First-principles data

With r2SCAN meta-GGA, we obtain for the Y-Ni-Ga compound Y2Ni4Ga3 [R-3m] a density of 7.39 g/cm³, an energy above competing phases of 158 meV/atom, a cohesive energy of 4.36 eV/atom and a states at Fermi level of 0.69 per eV per atom.
Calculations on P_i in vanadium aluminum carbide V12Al3C8 [P6_3/mcm] with r2SCAN meta-GGA yield a binding energy of one added P atom of -2.21 eV, a volume that one added P atom takes up of 13.1 Å³ and a change of the cell's net moment with one P atom added of 0.00 μB.
Calculations on perovskite O3SrU with r2SCAN meta-GGA yield a volume of 16.1 Å³ per atom.
Calculations on Y3N2 [P-3m1] with r2SCAN+D4 yield an exfoliation energy of 140.8 meV/Å² and an exfoliation energy without the dispersion term of 129.97 meV/Å².
Calculations on the (010) face of cesium terbium cadmium telluride CsTbCdTe3 [Cmcm] with r2SCAN+rVV10 (remark: 4f levels left out) yield a semilocal electron affinity of 1.18 eV and a semilocal ionisation energy of 2.85 eV.
With optB86b-vdW, we obtain for the (001) face of hafnium telluride Hf3Te2 [I4/mmm] a surface energy of 0.25 J/m².
Calculations on Y5Si3N9 [Cmce] with r2SCAN meta-GGA yield a density of 5.06 g/cm³, an energy above competing phases of 75 meV/atom and a cohesive energy of 6.20 eV/atom.
With derived from HSE06, and from the study of self-trapping (r2SCAN+rVV10, with the carrier's self-interaction removed), with any spin-orbit correction, we obtain for O4Y2 [C2/m] a theoretical band gap, with any spin-orbit shift, less the depth of the self-trapped electron's level of 1.33 eV.
With RPBE, we obtain for the barium gold antimonide BaAuSb [P6_3/mmc] an adsorption energy of CO by RPBE of -0.20 eV.
Calculations on In16CAs15 [I-43m] with r2SCAN+rVV10 yield a density of 5.68 g/cm³, an energy above competing phases of 82 meV/atom, a cohesive energy of 3.25 eV/atom and a states at Fermi level of 0.17 per eV per atom.
With r2SCAN+rVV10, we obtain for the Sr-Ag-In compound SrAgIn4 [Cmcm] a density of 7.15 g/cm³, a cohesive energy of 2.97 eV/atom and a states at Fermi level of 0.294 per eV per atom.
With the study of a defect in HSE06 (with r2SCAN's lattice and size correction), we obtain for interstitial Na in Ga2MoO6 [P42/mnm] a defect's donor level by HSE06, below the conduction-band bottom of 0.14 eV and a defect's deepest level by HSE06, from the nearer band edge of 0.14 eV.
With RPBE, we obtain for the (01-12) face of Fe-Co compound FeCo5 [P-3m1] (remark: on (01−12), next to Co and Fe) a barrier to splitting gaseous N2 in RPBE of 1.60 eV, a barrier to splitting adsorbed N2 in RPBE of 1.75 eV, a transition-state energy for splitting N2 in RPBE of 1.603 eV and an energy of N2's fragments side by side in RPBE of -0.44 eV.
With r2SCAN meta-GGA, we obtain for the scandium gallium oxide Sc3GaO6 [R-3] an electronic permittivity by r2SCAN of 4.18.
With r2SCAN meta-GGA, we obtain for the sodium ruthenium phosphide Na5Ru19P12 [P-62m] an energy of formation of -0.53 eV per atom.
With GGA-PBEsol, we obtain for the (021) surface of CrB-type HfAl [Cmcm] a surface energy of 2.00 J/m².